Y3MgFe (space group C2/m) by r²SCAN → formation energy per atom 0.03 eV per atom
LiAc4CuO8 (space group Cmmm) by r²SCAN → splitting of the top two valence bands 0.04 eV
Na2CdSnSe4 (space group I-4) by r2SCAN+rVV10 shifted to the HSE06 gap → ordinary index n_o at 589 nm (E ⊥ c) 2.48, refractive index at 589 nm for light polarized along c 2.45
Li3CePa2Se6 (space group C2/m) by r²SCAN → net spin moment 0.00 μB/atom
Sr2BiCuO6 (space group C2/m) by r²SCAN → formation energy per atom -1.80 eV per atom
AgInCl4 (space group P-42c) by r2SCAN+rVV10 → formation energy per atom -1.10 eV per atom
C6H12FeN8O8 (space group P-1) by r2SCAN+rVV10 → formation energy per atom -0.36 eV per atom
Sr5Au2Bi5 (space group C2/m) by r2SCAN+rVV10 → modulus of elasticity in shear 17.1 GPa, elastic modulus 44.9 GPa, Poisson ratio 0.31, density ρ 7.96 g cm⁻³, bulk modulus B 38.2 GPa, A_U 1.6
Fe2Pd8Sn (space group C2/m) by r²SCAN (remark: metallic, and in good metals electrons carry most of the heat) → bulk modulus divided by modulus of rigidity 3.32, longitudinal speed of sound 4.68 km s⁻¹, sound velocity v_T (shear mode) 2.17 km s⁻¹, mean sound speed 2.44 km s⁻¹, Debye temperature 295 K, minimum lattice thermal conductivity κ_min 0.83 W m-1 K-1
ZrRu3Al2 (space group P4/mmm) by r²SCAN → average imaginary part of the interband relative permittivity (800–2500 nm) 15
Sc3RuPt2 (space group P-3m1) by r²SCAN → avg. Bader charge (Sc) 1.62 e, avg. Bader charge (Ru) -1.29 e, avg. Bader charge (Pt) -1.79 e
K2Ge(IO3)6 (space group R-3) by r2SCAN shifted to the HSE06 gap → ordinary index n_o at 589 nm (E ⊥ c) 2.04, refractive index at 589 nm for light polarized along c 2.11
In3PS3 (space group Pmn21) by HSE06 → calculated smallest valence-to-conduction band separation at the same k-point 1.78 eV, calculated fundamental gap including spin–orbit effects 1.78 eV
Sc3Zr3FeTe2 (space group P-62m) by r²SCAN → NN Sc–Fe separation 2.61 Å, NN Zr–Te separation 2.99 Å
CaLaPtGa (space group Amm2) by r²SCAN → D(E_F) 0.73 per eV per atom
SrZn2Sn2 (space group P21/m) by r²SCAN → V/N 24.3 Å³ per atom